Computed values

| compound | case | functional | remark | segregation energy from a substitutional site in bulk Cu (negative if bound) [eV] |
|---|---|---|---|---|
| Ta at the [001] Σ13 (320) symmetric tilt grain boundary in fcc Cu | solute on the Cu site 1.7 Å away from the interface plane, boundary area of 0.69 nm² per solute atom | r²SCAN | this method missed its lab check | -0.30 |